TiS2 (space group P-3m1), on the lattice of HfS2
functional: PBE+D3(BJ)
elastic constant C33: 10.05 GPa
elastic constant C44: 8.96 GPa
Poisson's ratio (Hill average): 0.043